DFT results

[HSE06-D3(BJ) on r2SCAN+rVV10 geometries] one Ar atom on free-standing monolayer h-BN with a divacancy (remark: r2SCAN+rVV10 missed its lab check on the few such cases measured; bonds of the sheet break open; partly strain, at r2SCAN+rVV10's lattice constant): energy at the top of the permeation barrier, measured from the gas-phase level = 2.73 eV, penetration barrier relative to the physisorption minimum = 2.82 eV